DFT results

DFT-PBE run on TiYAl₂O₆ (Imm2) finished: enthalpy of formation = -2.97 eV/atom
DFT (r2SCAN) run on CaF2-type cobalt disilicide, +2% biaxial (001) strain at constant perpendicular cell length finished: density of states N(E) averaged over approximately E_F ± 0.2 eV = 0.337 states/eV per atom, avg. Fermi velocity v_F = 7.674 10⁵ m/s
DFT (r2SCAN) run on silver plumbite (C2/c), -4.5% biaxial strain parallel to (001) (remark: doubtful) finished: directional harmonic mean hole mass ⟨1/m_h*⟩⁻¹ = 1.054 m_e
PBE0 run on HfZrSi2O8 (Cmm2) finished: theoretical band-gap energy = 5.35 eV
DFT-PBEsol run on Hf₂Zr₂AuCu (C2/m), -4.5% biaxial strain parallel to (010) finished: density of states N(E) averaged over approximately E_F ± 0.2 eV = 0.632 states/eV per atom, energy difference ΔE with respect to the unstrained lattice = 49.61 meV per atom, half-trace of the in-plane stress tensor (compression negative) = -9.011 GPa
DFT-PBEsol run on Si₂TiO₆ (P-3m1) finished: average volume per atom = 8.3 A^3/atom
DFT (r2SCAN) run on PtCu₆ (R-3m) finished: average volume per atom = 12.3 A^3/atom
GW (G₀W₀@PBE) run on perovskite-type rubidium niobate (Amm2), -4.5% biaxial strain parallel to (001) finished: theoretical band-gap energy = 3.68 eV